{"compound": "Ti2VIr2CuGa2", "space_group": "P-4m2", "method": "r2SCAN meta-GGA", "remark": "without LO-TO splitting", "highest phonon wavenumber at q = 0 (without LO–TO splitting) [cm⁻¹]": 298}